First-principles data

| Formula | Space group | Case | Theory | Remark | Result |
|---|---|---|---|---|---|
| ordered CoSi0.5Ge0.5 | P4/mmm | +2% strain along [110], no Poisson relaxation | PBEsol | - | mean distance to the nearest neighbour 2.465 Å; shortest distance from Co to its first shell of neighbours 2.465 Å; longest distance from Co to its first shell of neighbours 2.465 Å |
| Li2PNbS6 | R3 | +2% strain along [1-100], no Poisson relaxation | PBE+D3(BJ) | - | mean distance to the nearest neighbour 2.174 Å; shortest distance from Li to its first shell of neighbours 2.402 Å; longest distance from Li to its first shell of neighbours 2.444 Å |
| Zr10CrSb5 | I422 | +2% uniaxial strain along [110], other dimensions held | PBEsol | - | mean distance to the nearest neighbour 2.837 Å; shortest distance from Sb to its first shell of neighbours 2.744 Å; longest distance from Sb to its first shell of neighbours 3.282 Å |
| LaPd2Ge2 (lanthanum palladium germanide) | I4/mmm | +3% strain along [100], no Poisson relaxation | r2SCAN | - | mean distance to the nearest neighbour 2.699 Å; shortest distance from La to its first shell of neighbours 3.328 Å; longest distance from La to its first shell of neighbours 3.414 Å |
| Sb3As | R-3m | +3% biaxial strain in the (0001) plane, other dimensions held | PBE | - | mean distance to the nearest neighbour 2.784 Å; shortest distance from As to its first shell of neighbours 2.784 Å; longest distance from As to its first shell of neighbours 2.784 Å |
| Sr2CaGa3Sn3H3 | R3 | lattice fixed to that of Sr2CaGa3Ge3H3 | PBEsol | doubtful | mean distance to the nearest neighbour 2.090 Å |
| Mo3TlTe3 | P63/m | +1.5% uniaxial strain along [11-20], other dimensions held | PBEsol | - | mean distance to the nearest neighbour 2.835 Å; shortest distance from Mo to its first shell of neighbours 2.639 Å; longest distance from Mo to its first shell of neighbours 2.849 Å |
| Nb2SiN | P4/mmm | +2.25% [110]/[001] shear strain | r2SCAN | - | mean distance to the nearest neighbour 2.390 Å; shortest distance from Si to its first shell of neighbours 2.390 Å; longest distance from Si to its first shell of neighbours 2.430 Å |